At the r2SCAN level, intermetallic YHf2Re6(110) surface (Cmcm) shows an E_surf of 2.71 J/m^2.
According to r2SCAN, orthorhombic strontium tin oxide(120) surface (Pnma) has an E_surf of 1.51 J/m^2.